First-principles data

- Ag4In3Sn3 (P2/c, no. 13): r2SCAN mean distance from the Ag site to its 11 nearest neighbours 3.159 Å